Calculations on Cr5Te2Se6 (C2/m) with DFT-r2SCAN yield a Vzz at the Te nucleus of 11.5 ×10²¹ V/m² and a ηQ(Te) of 0.72.
With DFT-r2SCAN, we obtain for BaLa2MgRu (P4/mmm) a Vzz at the Ru nucleus of -16.7 ×10²¹ V/m², a ηQ(Ru) of 0.00, a magnitude of e²qQ/h at the Ru site of 186 MHz and a highest pure quadrupole resonance frequency of ruthenium of 55.8 MHz.
With DFT-r2SCAN, we obtain for TiAu2Zn6 (C2/m) a Vzz at the Ti nucleus of -1.23 ×10²¹ V/m², a ηQ(Ti) of 0.34, a magnitude of e²qQ/h at the Ti site of 7.34 MHz and a highest pure quadrupole resonance frequency of titanium of 1.55 MHz.
Calculations on Ba3As2 (R-3c) with r2SCAN+rVV10 yield a Vzz at the Ba nucleus of 14.8 ×10²¹ V/m², a ηQ(Ba) of 0.32, a magnitude of e²qQ/h at the Ba site of 84.3 MHz, a highest pure quadrupole resonance frequency of barium of 42.8 MHz, a Vzz at the As nucleus of 1.82 ×10²¹ V/m² and a ηQ(As) of 0.00.